DFT results

hydroxylated monoclinic ZrO2 (-111) facet with 4.5 μ-OH groups per nm², O atom (bonded to H and P; donating an H bond to O; one of 2 alike) of intact adsorbed BuPO3H2, areal coverage of 0.75 per square nanometer / PBEsol ΔSCF on r2SCAN+rVV10 geometries (remark: its lab check passed, but had no case like this; at best metastable, as a reacted form is lower) / EB(O 1s) (adsorbate-free surface E_vac = 0, calibrated to one experimental line) 537.28 eV / O 1s chemical shift referenced to the substrate's own O 1s line 2.45 eV